TASK gives tetragonal AuGaS2 (space group I-42d, no. 122) an average electron effective mass of 0.14 m0.
r2SCAN meta-GGA predicts that Sc2Se3 (space group Pnma) has a hole effective mass mh* harmonically averaged over directions of 0.544 m0 and a median optical excitation energy of 3.754 eV.